Calculated properties

crystal, system, theory, remark, result
formation of Hhfac* and CH3O* from hfac* and CH3OH* on Rh(100), "Hhfac: hexafluoroacetylacetone (enol), hfac: hexafluoroacetylacetonate", r2SCAN+rVV10//rev-vdW-DF2, the same calculation in rev-vdW-DF2 missed its lab check; a lower minimum lies just before the saddle; the top lies below the separated reactants or products, activation barrier from the separately adsorbed reactants -0.11 eV
amorphous InGaZnO4 with a low mass density of 5.53 g cm⁻³, hydroxyl's O at interstitial H (charge +1), r2SCAN with half a core hole, such values missed their lab check; a learned potential made the glass; some sites aren't minima in HSE06; some sites include a lasting rearrangement of the glass, "centroid of the O K-edge absorption (over 528 to 548 eV, with 1 eV broadening, calibrated to ZnO's measured peak, mean over the 4 sites where it's bonded to 1 In and 1 Ga) 540.18 eV; centroid of the O K-edge absorption (over 528 to 548 eV, with 1 eV broadening, calibrated to ZnO's measured peak, mean over the 3 sites where it's bonded to 1 In, 1 Ga and 1 Zn) 540.27 eV; shift of the onset of the O K-edge absorption (relative to the same atom without the defect, mean over 37 sites) 2.02 eV; shift of the onset of the O K-edge absorption (relative to the same atom without the defect, lowest of 37 sites) 1.21 eV; shift of the onset of the O K-edge absorption (relative to the same atom without the defect, highest of 37 sites) 2.93 eV; scatter (1σ) of the shift of the onset of the O K-edge absorption (over 37 sites) 0.41 eV"
a-InGaZnO (In:Ga:Zn = 2:3:1), "O atom (neighbours Ga at 1.83 Å (which has 4 O), In at 2.12 Å (4 O), In at 2.13 Å (4 O); 2.69 Å from the defect) at an O vacancy (charge 0; the missing O was bonded to 3 In; nearest metals In at 1.4 Å, In at 2.1 Å, In at 2.2 Å, Ga at 3.1 Å and Zn at 3.3 Å)", r2SCAN with half a core hole, such values missed their lab check; a learned potential made the glass, shift of the onset of the O K-edge absorption (relative to the same atom without the defect) -0.96 eV; shift of the centroid of the O K-edge absorption (relative to the same atom without the defect) -0.32 eV
Ir adatom on Os(0001), -, transition-state theory on RPBE with r2SCAN+rVV10's prefactor, the same calculation in r2SCAN+rVV10 missed its lab check on barriers, rate per path of hopping in the easiest direction (25 °C) 47 s⁻¹; rate per path of hopping in the easiest direction (100 °C) 7000 s⁻¹; rate per path of hopping in the easiest direction (250 °C) 2.1e+06 s⁻¹; rate per path of hopping in the easiest direction (400 °C) 4.9e+07 s⁻¹
a-InGaZnO (In:Ga:Zn = 1:4:1), "Ga atom (neighbours O at 1.81, 1.85, 1.90 and 2.02 Å; nearest metal Ga at 3.15 Å; 1.64 Å from the defect) at an O vacancy (charge +2; the missing O was bonded to 3 Ga; nearest metals Ga at 1.6 Å, Ga at 2.3 Å, Ga at 3.0 Å, Ga at 3.2 Å and Ga at 3.3 Å)", LAK ΔSCF on r2SCAN geometries, "not checked against measurements; a learned potential made the glass; includes a lasting rearrangement of the glass; without the cell's charged background, about 0.2 eV higher per unit of positive charge", core-level Ga 2p binding-energy shift (relative to its element's mean in the defect-free film) 0.38 eV
interstitial H in amorphous In-Ti-O with an In/Ti atomic ratio of 5/1, average over sites, HSE06 (relaxed in HSE06), "a learned potential made the glass; not checked against measurements; the RPA puts such levels lower in energy; single trapped electrons weren't searched, and may be lower in hybrids; some of its traps are shallow in r2SCAN, and may ionise in a larger cell", "transition level below conduction band (+1/-1) -0.56 eV; transition level below conduction band (+1/-1, after any downhill hop at each charge) -0.57 eV"
single Co adatom on Cu(100) with Pb in a quarter of its top layer, -, DFT (PBEsol), "the same calculation in r2SCAN+rVV10 missed its lab check on metal adatoms; the adatom is metastable, as it's lower once it enters or rearranges the surface; the added element's arrangement is assumed", adsorption energy from the free atom (negative if bound) -3.406 eV
gas-phase ligand-exchange reaction SiH3Br + AlH3 → SiH4 + AlH2Br, -, PW6B95-D3(BJ)//ωB97X-D3(BJ), not checked against measurements, "activation enthalpy at 298 K (from separated reactants, singlet path) -9.1 kJ/mol"